First-principles data

* triclinic CaO5PtSi (space group P-1, No. 2), compare: mixture: LDA against the same mixture relaxed again energy in LDA above the mixture of its competing phases 42 meV per atom
* monoclinic Mo6N2NiZn3 (space group P21, No. 4), compare: mixture: LDA against the same mixture relaxed again energy in LDA above the mixture of its competing phases -3 meV per atom
* tetragonal Hg3Rh8Sc6 (space group P4/mmm, No. 123), compare: mixture: LDA against the same mixture relaxed again energy in LDA above the mixture of its competing phases 47 meV per atom
* cubic In4Mo3Pd25 (space group Fm-3m, No. 225), compare: mixture: LDA against the same mixture relaxed again energy in LDA above the mixture of its competing phases 55 meV per atom
* hexagonal Co8GeY3 (space group P63/mmc, No. 194), compare: mixture: LDA against the same mixture relaxed again energy in LDA above the mixture of its competing phases -18 meV per atom
* triclinic Cr2F8Sn (space group P-1, No. 2), compare: mixture: LDA against the same mixture relaxed again energy in LDA above the mixture of its competing phases 11 meV per atom
* Ti5Al3N3 (space group P3m1), compare: mixture: LDA against the same mixture relaxed again energy in LDA above the mixture of its competing phases 53 meV per atom
* cubic Ni23Y6 (space group Fm-3m, No. 225), compare: mixture: LDA against the same mixture relaxed again energy in LDA above the mixture of its competing phases 51 meV per atom
* Na2Si(PO4)2 (space group P-3), compare: mixture: LDA against the same mixture energy in LDA above the mixture of its competing phases -5 meV per atom
* monoclinic AgAl4O7 (space group C2/m, No. 12), compare: mixture: LDA against the same mixture relaxed again energy in LDA above the mixture of its competing phases 88 meV per atom
* Mo20FeSi42 (space group P2), compare: mixture: LDA against the same mixture relaxed again energy in LDA above the mixture of its competing phases 49 meV per atom
* tetragonal Ge4Mo7Si12Ta (space group P4/mmm, No. 123), compare: mixture: LDA against the same mixture relaxed again energy in LDA above the mixture of its competing phases 8 meV per atom
* cubic AsCoFe (space group F-43m, No. 216), compare: mixture: LDA against the same mixture relaxed again energy in LDA above the mixture of its competing phases 39 meV per atom
* monoclinic Ca4Hf3N10Ta2 (space group C2/m, No. 12), compare: mixture: LDA against the same mixture relaxed again energy in LDA above the mixture of its competing phases 36 meV per atom
* monoclinic Cu13Nb6O36Ta6 (space group C2/m, No. 12), compare: mixture: LDA against the same mixture relaxed again energy in LDA above the mixture of its competing phases 68 meV per atom
* tetragonal O3Zr2 (space group P-4m2, No. 115), compare: mixture: LDA against the same mixture relaxed again energy in LDA above the mixture of its competing phases -25 meV per atom